Simulation summary

PBE gives In2Ga3As3Sb2 (Cm) an energy of mixing ΔE_mix (reference states: In5As3Sb2 and Ga5As3Sb2, both in space group Cm) of 2.338 meV/atom.